Computed values

Hg2PF (R3m), 6 GPa; PBE; DOS near E_F (about ±0.2 eV): 0.161 states/eV per atom